AgNbS2 [P63/mmc] by DFT-PBEsol => ratio of the largest to the smallest principal resistivity 2.73, ρ_ph(300 K) along the most conductive axis 135.96 μΩ·cm, resistivity of a square wire of width 8 nm at 300 K 198.0 μΩ·cm
ThHg3 [P6_3/mmc] by DFT-PBEsol => ratio of the largest to the smallest principal resistivity 1.07, ρ_ph(300 K) along the most conductive axis 31.33 μΩ·cm, resistivity of a square wire of width 8 nm at 300 K 52.7 μΩ·cm, Drude transport lifetime τ_tr at T = 300 K 9.5 fs, ħω_p (PBEsol) 4.02 eV, resistivity due to phonon scattering at 77 K, calculated with Ziman's formula 7.42 μΩ·cm
Ca3Co4Si4 [I-43m] by DFT-PBEsol => ratio of the largest to the smallest principal resistivity 1.00, ρ_ph(300 K) along the most conductive axis 71.32 μΩ·cm, resistivity of a square wire of width 8 nm at 300 K 102.9 μΩ·cm, Drude transport lifetime τ_tr at T = 300 K 13.4 fs, ħω_p (PBEsol) 2.26 eV, resistivity due to phonon scattering at 77 K, calculated with Ziman's formula 7.51 μΩ·cm
Zr2ReIn [P4/mmm] by DFT-PBEsol => ratio of the largest to the smallest principal resistivity 1.14, ρ_ph(300 K) along the most conductive axis 28.26 μΩ·cm, resistivity of a square wire of width 8 nm at 300 K 55.6 μΩ·cm, Drude transport lifetime τ_tr at T = 300 K 22.0 fs, ħω_p (PBEsol) 2.75 eV, resistivity due to phonon scattering at 77 K, calculated with Ziman's formula 4.77 μΩ·cm